First-principles data

MoOCl3 adsorbed on Mo(110) already carrying 5.3 Cl adatoms per square nanometre, 1.12 nm² cell; RPBE//rev-vdW-DF2 (remark: the same calculation in rev-vdW-DF2 missed its lab check on clean surfaces; the layer rearranges into a higher form than its reference, and a lower one may exist; it may split as it lands; an adsorbed state may be short-lived); change in adsorption energy relative to the clean surface (positive = weaker binding) 1.85 eV
RuCl2(CO)3 adsorbed on Ru(0001) already carrying 9.8 H adatoms per square nanometre, 1.02 nm² cell; RPBE//rev-vdW-DF2 (remark: the same calculation in rev-vdW-DF2 missed its lab check on clean surfaces; an adsorbed state may be short-lived; it may split as it lands); change in adsorption energy relative to the clean surface (positive = weaker binding) 1.22 eV
O adatom on Rh(111) precovered with 7.6 O atoms per nm², 1.57 nm² cell; RPBE//rev-vdW-DF2 (remark: the same calculation in rev-vdW-DF2 missed its lab check on clean surfaces; the search may have missed a lower arrangement of the layer; the clean surface's cell may differ in width); change in adsorption energy relative to the clean surface (positive = weaker binding) 0.92 eV